First-principles data

Compound & System & Method & Remark & Electron affinity χ [eV] \\
\hline
Sn3S4Se2 & two-dimensional structure, in-plane uniaxial ε = +1.5%, ⊥ shortest lattice translation & HSE06@PBE & - & 5.01 \\
ZrS3 & sheet & r²SCAN & - & 4.79 \\
antimony selenide & two-dimensional structure & LAK & - & 4.14 \\
ScSbSe2Te & sheet & DFT-LDA & doubtful & 4.05 \\
Sn2GeSe6 & two-dimensional structure & GGA-PBEsol & - & 5.39 \\
Hf2PtS5Se & two-dimensional structure, in-plane uniaxial ε = +2%, ⊥ shortest lattice translation & r²SCAN & doubtful & 4.95 \\
antimony trisulfide & two-dimensional structure & DFT-LDA & - & 5.16 \\
HfSTe & sheet, +2.25% biaxial strain in its plane & r²SCAN & doubtful & 5.26 \\
gallium oxychloride & two-dimensional structure & GGA-PBE & - & 6.90 \\
ReNbS2Te2 & two-dimensional structure, biaxial strain ε_∥ = +1.2% & GGA-PBE & doubtful & 3.60 \\
tungsten diselenide & two-dimensional structure & rev-vdW-DF2 & - & 3.70 \\
CdAs2SnS6 & sheet & GGA-PBE & - & 4.57 \\